Simulation summary

At the r2SCAN+rVV10 level, RbCsSiTe3 in C2/m shows a compression modulus of 13 GPa.
According to DFT (r2SCAN), TcW7Si2 in P4/mmm has a compression modulus of 296 GPa.
At the DFT (r2SCAN) level, Sr3MoO6 in P21/c shows a compression modulus of 116 GPa.
According to r2SCAN+rVV10, PdBa2S2F2 in Cmcm has a compression modulus of 42 GPa.
According to DFT (r2SCAN), In16Cu5Co3 in P4/mmm has a compression modulus of 73 GPa.
At the DFT (r2SCAN) level, Ti3CN2 in I4/mmm shows a compression modulus of 286 GPa.
According to DFT (r2SCAN), Au3Ti3C2 in R-3m has a compression modulus of 170 GPa.
According to r2SCAN+rVV10, LiNiCuZnSb2 in R3m has a compression modulus of 87 GPa.
According to r2SCAN+rVV10, Sn4Pd8Hf7Sb4 in I-4m2 has a compression modulus of 127 GPa.
According to DFT (r2SCAN), Sr12Ti10GeSiO36 in P2/m has a compression modulus of 188 GPa.
At the r2SCAN+rVV10 level, PoTeO4 in P21/c shows a compression modulus of 67 GPa.
At the r2SCAN+rVV10 level, Y7SbI24 in R3 shows a compression modulus of 12 GPa.